First-principles data

CCSD(T)//ωB97X-D3(BJ) predicts that gaseous RhCl(NH2) (name: amidochlororhodium) (remark: not checked against measurements) has a vertical detachment energy of the anion of 2.53 eV.
B2GP-PLYP-D3(BJ)//ωB97X-D3(BJ) predicts that the gas-phase dissociative electron attachment e⁻ + SnMeCl2 → SnMeCl + Cl⁻ (remark: not checked against measurements) has a thermodynamic threshold energy at 0 K of -1.07 eV.
RPBE//r2SCAN+rVV10 gives the etch step (*Ge)(*GeH)(*Si)Si(OH) + HF(g) + HF(g) → (*GeH)(*Si)SiF(OH) + *GeH + HF(g) (HF breaking the Si-Ge back bond, with a second HF as the proton's relay) on Si0.5Ge0.5(100) with Si–OH and Ge–H on every dimer, alternating between the two sides of the row (scission of the 2.39 Å bond at the Si center initially coordinated by one O (1.66 Å), one Si (2.36 Å) and two Ge (2.39, 2.47 Å), 1.22 nm² cell) (remark: r2SCAN+rVV10 missed its lab check on barriers; one random arrangement of the alloy) an intrinsic activation barrier (referenced to the adsorbed reactants) of 1.56 eV, an E_TS (relative to separated reactants) of 0.87 eV and a backward barrier from the surface-bound products of 1.15 eV.
HSE06-D3(BJ)//r2SCAN+rVV10 gives the etch step (*Si)3SiBr + Br(g) → (*Si)2SiBr2 + *Si• (Br• breaking the Si-Si back bond) on mono-Br-terminated Si(111), one Br per top-layer Si (1.15 nm^2 surface supercell) (remark: this method missed its lab check on barriers; a higher saddle may lie on the way; a ligand bridges two atoms, which the equation doesn't show; a lower path may exist; its electronic state is in doubt; other bonds change too; semilocal DFT tends to lower or remove radicals' barriers; the product isn't quite the equation's; the saddle covers only part of the step) an E_b,rev of 0.18 eV.
ωB97M-V//ωB97X-D3(BJ) gives the gas-phase ion-pair formation e⁻ + Rh(hfac)(C2H4)2 → Rh(C2H4)2⁺ + hfac⁻ + e⁻ (hfac: hexafluoroacetylacetonato) (remark: not checked against measurements; a ground state's spin is unsure) a thermodynamic threshold energy at 0 K of 6.95 eV.
r²SCAN gives an O atom (bonded to 4 In; 2.85 Å from the defect) at interstitial H (charge -1; as H on metal; nearest metals In at 1.9 Å, In at 2.2 Å, In at 2.5 Å, In at 3.4 Å and In at 3.6 Å) in amorphous InGaZnO_x (In/Ga/Zn molar ratio 10/1/1) (remark: not checked against measurements; a learned potential made the glass; usually not the lowest form at this charge; includes a lasting rearrangement of the glass; without the cell's charged background, about 0.2 eV higher per unit of positive charge; with the core hole its sign may differ) an initial-state O 1s binding energy relative to the average for oxygen in the defect-free film of 0.21 eV and an initial-state oxygen 1s core-electron binding energy minus that of the same atom without the defect of 0.29 eV.
r²SCAN predicts that an O atom (of a hydroxyl; neighbours Zn at 2.04 Å (which has 4 O), In at 2.13 Å (5 O), Zn at 2.36 Å (5 O); H at 0.971 Å; 0.97 Å from the defect) at interstitial H (charge +1; as a hydroxyl; nearest metals Zn at 2.4 Å, Zn at 2.5 Å, In at 2.6 Å, Zn at 2.7 Å and Zn at 3.0 Å) in amorphous InGaZnO_x (In/Ga/Zn molar ratio 1/3/2) (remark: such values missed their lab check; a learned potential made the glass) has an oxygen-17 quadrupolar coupling C_Q of -5.97 MHz and a quadrupolar asymmetry parameter η_Q of 0.77.
HSE gives a Ge vacancy near the heterointerface of Si0.75Ge0.25 coherently grown on Si(001) (depth in Si0.75Ge0.25 = 3.4 Å relative to interface 1, first-shell neighbours 2×Ge, 2×Si) (remark: one site in one model; one charge is only metastable; this method missed its lab check) a vertical transition level relative to the valence band maximum of Si0.75Ge0.25, q = +2 → +1 of -0.02 eV, an ionic relaxation energy in charge state +1 after a vertical transition from charge state +2 of 0.11 eV, a vertical transition level relative to the valence band maximum of Si0.75Ge0.25, q = +1 → +2 of -0.26 eV, an ionic relaxation energy in charge state +2 after a vertical transition from charge state +1 of 0.13 eV and a 1D configuration coordinate offset ΔQ, charge states +2/+1 of 4.4 amu^½ Å.
HSE gives palladium on the zinc site in B4 OZn (total magnetic moment 3 μB for q = +1 and 2 μB for q = 0) a mass-weighted lattice relaxation ΔQ between the +1 and 0 charge states of 2.82 amu^½ Å and a ΔR_max between charge states +1 and 0 of 0.21 Å.
r2SCAN-D4//PBE0-D3(BJ) gives the gas-phase reaction Ga(MeCp)3 → Ga(MeCp)2 + MeCp (remark: not checked against measurements) a bond dissociation enthalpy (BDE) at 298 K of 224.5 kJ mol⁻¹.
r2SCAN+rVV10 on rescaled PBEsol geometries predicts that the (401) surface of Cu (space group Fm-3m, No. 225) (miscut from (100), without reconstruction) (remark: not checked against measurements) has an E_surf of 2.13 J/m^2. In experiments on Cu (Fm-3m), the mean surface energy is 1.65 J/m².
RPBE on PBEsol geometries gives F_i at the pure edge dislocation, b = (1/2)⟨111⟩, in Nb (space group Im-3m, No. 229) (dislocation with b = 1/2⟨111⟩ lying along ⟨112⟩ in the (110) slip plane, defect–image distance 8.0 Å along the line) (remark: the same calculation in r2SCAN missed its lab check in other metals) a segregation energy to the dislocation, sign chosen so that positive means attraction of 0.75 eV.
binary-encounter-Bethe (BEB) theory on Hartree-Fock orbitals with an ωB97M-V threshold predicts that gaseous Al(EtCp) (name: (ethylcyclopentadienyl)aluminium) (remark: not checked against measurements) has an electron-impact ionisation rate coefficient for Maxwellian electrons at kT = 2 eV of 1.3e-15 m³/s, an electron-impact ionisation rate coefficient for Maxwellian electrons at kT = 3 eV of 7.5e-15 m³/s, an electron-impact ionisation rate coefficient for Maxwellian electrons at kT = 5 eV of 3.7e-14 m³/s and an electron-impact ionisation rate coefficient for Maxwellian electrons at kT = 10 eV of 1.6e-13 m³/s.
HSE06-D3(BJ)//r2SCAN+rVV10 gives the reaction H(g) + CH3* → CH4(g) (abstraction by a radical) at a surface C atom on H-terminated 4H-SiC(000-1) (except at the reaction site) (H on an adjacent C atom, 0.98 nm² surface cell) (remark: r2SCAN+rVV10 missed its lab check on barriers) a transition-state energy above the adsorbed reactants of 1.14 eV, an energy of the transition state with respect to the infinitely separated reactants of 1.14 eV, a backward activation energy from the adsorbed product complex of 2.18 eV and an overall barrier E_b (biggest climb from any state to a downstream state, up to and including desorption) of 1.14 eV.
BEEF-vdW on rev-vdW-DF2 geometries predicts that an ordered monolayer of the thiol C4H10S (R-SH → RS* + ½ H2, R = butyl) on bare W(110) substrate (4.72 molecules/nm², 1 per cell) (remark: not checked against measurements) has an energy change per molecule on reaction of the gas with the uncoated surface (negative if energy is released) of -2.27 eV and a substrate work function before coating of 5.07 eV.
LAK on r2SCAN geometries gives an O atom (neighbours Zn at 1.93 Å (which has 4 O), Zn at 2.01 Å (4 O), In at 2.13 Å (6 O), Zn at 2.14 Å (4 O); H at 2.17 Å; 2.17 Å from the defect) with the most spin in its sphere at interstitial H (charge 0; as H on metal; nearest metals Zn at 1.6 Å, Zn at 1.7 Å, Zn at 1.9 Å, Zn at 3.2 Å and Zn at 3.2 Å) in amorphous InGaZnO_x (In/Ga/Zn molar ratio 2/1/3) (remark: a learned potential made the glass; the structure isn't a minimum in HSE06; this form is never the stable one in HSE06) a contact hyperfine parameter for O-17 of -57.0 MHz, an oxygen-17 principal hyperfine parameter A of smallest magnitude of -31.0 MHz, an intermediate-magnitude principal value of the ¹⁷O hyperfine tensor of -31.0 MHz and a principal value of A(¹⁷O) with the largest magnitude of -110 MHz.